zirconium nitride in P63/mmc, biaxial ε∥ = -1.5%, (0001) plane by r²SCAN → density of states within about 0.2 eV of the Fermi energy 0.267 states/eV per atom
GeSb2S4 in R-3m by DFT-LDA (remark: doubtful: it includes the strain energy of another functional's geometry) → formation enthalpy -0.16 eV atom⁻¹
SnSi2CGe2 in I-4m2 by GGA-PBEsol → cell volume per atom 18.8 Å3/atom
Li8WO6 in R-3, +1.5% biaxial strain in the (0001) plane by MACE-MPA-0 (machine-learned potential) → cell volume per atom 9.3 Å3/atom
Ge2SeTe in P4/mmm by AM05 → lowest zone-centre optic mode frequency (negative when imaginary) -105.3 cm^-1
In2AlAsSb2 in Imm2, biaxial ε∥ = -4.5%, (001) plane by GGA-PBE (remark: doubtful) → strain energy 29.44 meV per atom
Ba3IrMn2O9 in R3m, biaxial ε∥ = -3%, (0001) plane by GGA-PBEsol → strain along the (0001) plane normal 1.688 %
GeSi7 in Pmm2, [100], [010] shear strain component = +3% by GGA-PBEsol → lowest zone-centre optic mode frequency (negative when imaginary) 102.7 cm^-1
laurionite (HPbOCl), [001], [010] shear strain component = +6.75% by GLLB-SC → CBM effective mass 0.92 m0
Ag3Cu3Sn2 in Pm by r²SCAN (remark: doubtful: it includes the strain energy of another functional's geometry) → formation enthalpy 0.08 eV atom⁻¹
Zr2GaBi in Amm2 by GGA-PBEsol → longest Ga bond length in the first coordination shell 2.859 angstrom
HfTi3 in Imm2, [100] axis strained uniaxially by -1.2% by PET-MAD-S 1.6 (machine-learned potential) → cell volume per atom 18.7 Å3/atom